Calculated properties

rev-vdW-DF2 run on W2MoReS8 [P-6m2], at 1 GPa finished: D(E) averaged from about 0.4 eV below to about 0.4 eV above EF = 0.295 states/eV per atom
PW91 run on SnSeTe, sheet finished: electron affinity χ = 5.20 eV
GGA-PBE run on In3Al2As2Sb3 [R3m, #160], +1% biaxial strain in the (0001) plane finished: volume = 31.5 Å^3/atom
MACE-MPA-0 (machine-learned potential) run on Ge2ZrTiO6 [Amm2, #38] finished: frequency of the lowest Γ-point optical mode (negative values denote imaginary frequencies) = -216.0 cm^-1